Mg6As2BiSb (space group Fmm2), Si substituting for As, 1 in 10 by PET-OMat-S+D3(BJ) (machine-learned potential) → substitution energy 1.51 eV
rocksalt TiN, substitutional boron impurity at the nitrogen site (B(N)), 1 of 16 replaced by PBEsol → substitution energy 2.78 eV
trigonal WMoSSe3 (space group #156), substitutional iodine impurity at the sulfur site (I(S)), 1 of 4 replaced by PBE+D3(BJ) → substitution energy 1.76 eV
trigonal Ge7Si (space group #156), substitutional phosphorus impurity at the silicon site (P(Si)), 1 of 4 replaced by PBEsol (remark: doubtful) → substitution energy 0.27 eV
trigonal Ba3Zr2HfO9 (space group #164), substitutional indium impurity at the barium site (In(Ba)) (site 2 of 2), 1 of 6 replaced by MACE-MPA-0 (machine-learned potential) → substitution energy 4.90 eV
MoSiAs (space group P4/nmm), Al substituting for Si, 1 in 8 by PW91 (remark: doubtful: it includes the strain energy of another functional's geometry) → substitution energy -0.27 eV
Cd2SSe (space group P4/mmm), I substituting for S, 1 in 8 by PET-OMAD-S (machine-learned potential) → substitution energy 0.10 eV
edgarbaileyite (Hg6Si2O7), substitutional germanium impurity at the silicon site (Ge(Si)), 1 of 4 replaced by SevenNet-0 (machine-learned potential) → substitution energy 3.35 eV
rhombohedral Co4SiGe3 (space group #146), substitutional antimony impurity at the silicon site (Sb(Si)), 1 of 4 replaced by r2SCAN+SOC (remark: doubtful: it includes the strain energy of another functional's geometry) → substitution energy 2.00 eV
cubic BaSnO3 (space group #221), substitutional vanadium impurity at the tin site, 1 of 8 replaced by PBE → substitution energy -1.90 eV
orthorhombic LiLaTi2O6 (space group #25), substitutional hafnium impurity at the titanium site (Hf(Ti)), 1 of 8 replaced by SevenNet-0 (machine-learned potential) → substitution energy -0.95 eV
trigonal InGaN2 (space group #156), substitutional boron impurity at the gallium site (B(Ga)), 1 of 9 replaced by AM05 (remark: doubtful: it includes the strain energy of another functional's geometry) → substitution energy 1.03 eV
monoclinic Hf5VC2N4 (space group #8), substitutional tantalum impurity at the hafnium site (Ta(Hf)) (site 3 of 5), 1 of 15 replaced by PET-OMat-S (machine-learned potential) → substitution energy 1.67 eV
MgZn3O4 (space group I-42m), Ga substituting for Zn (site 2 of 2), 1 in 12 by SevenNet-l3i5+D3(BJ) (machine-learned potential) → substitution energy -0.46 eV
rhombohedral Hf2ZrTi2N5 (space group #160), substitutional tantalum impurity at the zirconium site (Ta(Zr)), 1 of 4 replaced by r2SCAN (remark: doubtful: it includes the strain energy of another functional's geometry) → substitution energy 1.74 eV
monoclinic Ga4Al4P3As5 (space group #6), substitutional silicon impurity at the phosphorus site (Si(P)) (next to 2 Al and 2 Ga), 1 of 6 replaced by MACE-MPA-0 (machine-learned potential) → substitution energy 1.66 eV
A15-type V3Ge, substitutional silicon impurity at the germanium site (Si(Ge)), 1 of 8 replaced by PBEsol → substitution energy -0.54 eV
trigonal MgCdS2 (space group #156), substitutional tellurium impurity at the sulfur site (Te(S)) (next to 1 Cd and 3 Mg), 1 of 18 replaced by PBEsol → substitution energy 1.21 eV
orthorhombic MoReS2Te2 (space group #44), substitutional antimony impurity at the rhenium site (Sb(Re)), 1 of 4 replaced by PBE → substitution energy 1.85 eV
RuAl (space group R-3m), Ge substituting for Al, under -1.5% of biaxial strain in the (111) plane, 1 in 16 by PBEsol → substitution energy 0.26 eV
tetragonal Th2SbN2 (space group #139), substitutional indium impurity at the antimony site (In(Sb)), -2% biaxial strain in the (001) plane, 1/5 doping by r2SCAN+SOC (remark: doubtful: it includes the strain energy of another functional's geometry) → substitution energy 1.23 eV
rhombohedral Mo3CP2 (space group #155), substitutional sulfur impurity at the carbon site (S(C)), 1 of 4 replaced by LDA (remark: doubtful: it includes the strain energy of another functional's geometry) → substitution energy -1.84 eV
monoclinic Pt4GeSi (space group #12), substitutional antimony impurity at the silicon site (Sb(Si)), 1 of 4 replaced by PW91 (remark: doubtful: it includes the strain energy of another functional's geometry) → substitution energy 1.97 eV
HgCd2S2Se (space group P3m1), In substituting for Cd (next to 1 S and 3 Se), 1 in 8 by PBE → substitution energy 0.37 eV